Computed values

At the r²SCAN level, neutral V_Rh in tetragonal ScRhNi2B (space group P4/mmm, #123) (30-atom supercell) shows a DOS near E_F (about ±0.4 eV) of 0.441 states/eV per atom.

At the MS1 level, Au_Nb in cubic Laves phase NbCr2 (1-in-8 replacement) shows a ΔE_sub of -0.02 eV.

At the r²SCAN level, the rhombohedral Zr6Fe7 (10-11) surface (space group R-3m, #166) (film 8.5 angstroms in thickness) shows a magnetic moment of 0.95 μ_B/atom.

According to r²SCAN+SOC, the monoclinic Mg2Pd2In3 (110) surface (space group C2/m, #12) (film 7.8 angstroms in thickness) (remark: doubtful: it includes the strain energy of another functional's geometry) has a surface energy γ of 0.81 J/m2.

At the PBEsol level, the tetragonal MgIr4 (110) surface (space group I4/m, #87) (film 12.9 angstroms in thickness) shows a surface energy γ of 3.41 J/m2.

At the PBEsol level, a (100) film of TaCo2Ni (about 9 Å thick) shows a DOS near E_F (about ±0.2 eV) of 1.206 states/eV per atom, a spin polarization near E_F of -36.46 % and a highest spin magnetic moment among all atomic sites of 1.508 Bohr magnetons.

At the r²SCAN level, rhombohedral ordered In0.625Al0.375As (space group R3m, #160) shows a cell parameter a of 4.201 Å and a c-axis lattice parameter of 82.51 Å.

At the LDA level, Se_S (next to 4 Ni) in cubic CoNi5S8 (space group F-43m, #216) (dopant: Se, 12.5%) shows a DOS near E_F (about ±0.4 eV) of 0.614 states/eV per atom.

At the HSE06 level, the orthorhombic Pu (010) surface (space group Fddd, #70) (film 12.4 angstroms in thickness) shows a DOS near E_F (about ±0.2 eV) of 1.157 states/eV per atom.

According to PBEsol, neutral V_Sc in rhombohedral YScO3 (space group R-3, #148) (40-atom supercell) has a net μ_spin per cell of 3 Bohr magnetons and a highest spin magnetic moment among all atomic sites of 0.482 Bohr magnetons.

According to PET-OMAD-S (machine-learned potential), neutral V_Pt (site 1 of 5) in monoclinic Pt5Ni3Si8 (space group Pm, #6) (vs. pure elements, 32 atoms/cell) has a formation energy E_f of 2.13 eV.

According to HISS, Co_Pt in rhombohedral RuPt2Al4 (space group R-3m, #166) (1-in-8 replacement) has a DOS near E_F (about ±0.4 eV) of 0.271 states/eV per atom.